{"compound": "gaseous NbCl4(NHtBu)⁻", "system": "doublet, anion of: (tert-butylamido)tetrachloroniobium", "method": "ωB97X-D3(BJ)", "Nb partial atomic charge (Hirshfeld) [e]": 0.60, "Hirshfeld q_min(Cl) [e]": -0.38, "maximum Hirshfeld atomic charge q_max(Cl) [e]": -0.31, "net Hirshfeld charge of the tert-butylamide ligand [e]": -0.26, "spin population (Hirshfeld) of the niobium atom": 0.82, "minimum Cl atomic spin population (Hirshfeld)": 0.01}